First-principles data

## amorphous-phase InGaZnO4, In atom (neighbours O at 2.08, 2.10, 2.13, 2.14 and 2.25 Å; nearest metal In at 3.24 Å; 2.37 Å from the defect) at an O vacancy (charge +1; the missing O was bonded to 1 In, 2 Ga and 1 Zn; nearest metals Ga at 2.0 Å, In at 2.4 Å, Ga at 2.5 Å, Ga at 2.8 Å and Zn at 2.9 Å)
r²SCAN results
remark: a learned potential made the glass; it may ionize in a larger cell; this form is never the stable one in HSE06
net s spin on the atom (in its PAW sphere): 0.003 electrons
net p spin on the atom (in its PAW sphere): 0.004 electrons
net d spin on the atom (in its PAW sphere): 0.004 electrons

## amorphous oxide of Ga and Zn in the atomic ratio 1:2, O atom (neighbours Ga at 1.87 Å (which has 4 O), Ga at 1.88 Å (4 O), Ga at 1.99 Å (4 O); 2.62 Å from the defect) at an O vacancy (charge +1; the missing O was bonded to 1 Ga and 2 Zn; nearest metals Ga at 1.8 Å, Zn at 2.1 Å, Zn at 2.3 Å, Zn at 3.2 Å and Ga at 3.4 Å)
LAK on r²SCAN geometries results
remark: a learned potential made the glass; it may ionize in a larger cell; this form is never the stable one in HSE06
net s spin on the atom (in its PAW sphere): 0.012 electrons
net p spin on the atom (in its PAW sphere): 0.050 electrons

## amorphous In-Ga-Zn oxide (In:Ga:Zn = 1:3:6), Zn atom (neighbours O at 1.96, 2.04, 2.12 and 2.19 Å; H at 1.70 Å; nearest metal Zn at 2.86 Å; 1.7 Å from the defect) at interstitial H (charge 0; as H on metal; nearest metals Zn at 1.7 Å, Zn at 1.7 Å, Zn at 2.6 Å, Zn at 3.3 Å and Ga at 3.4 Å)
HSE06 on r²SCAN geometries results
remark: a learned potential made the glass; the structure isn't a minimum in HSE06; this form is never the stable one in HSE06
net s spin on the atom (in its PAW sphere): 0.009 electrons
net p spin on the atom (in its PAW sphere): 0.013 electrons
net d spin on the atom (in its PAW sphere): 0.020 electrons

## a-In–Ga–Zn–O with cation ratio In:Ga:Zn = 1:3:2, O atom (neighbours Ga at 1.95 Å (which has 4 O), Zn at 2.01 Å (4 O), Zn at 2.11 Å (4 O), In at 2.21 Å (6 O); 2.56 Å from the defect) at interstitial H (charge 0; as H on metal; nearest metals Zn at 1.6 Å, Ga at 2.5 Å, Zn at 2.8 Å, Ga at 3.0 Å and In at 3.2 Å)
HSE06 on r²SCAN geometries results
remark: a learned potential made the glass; the structure isn't a minimum in HSE06; this form is never the stable one in HSE06
net s spin on the atom (in its PAW sphere): 0.007 electrons
net p spin on the atom (in its PAW sphere): 0.125 electrons